Computed values

DFT (LDA) predicts that In3AuP2Te2 (P-4m2) (remark: without LO-TO splitting) has a highest-frequency Γ mode without LO–TO splitting of 308 1/cm.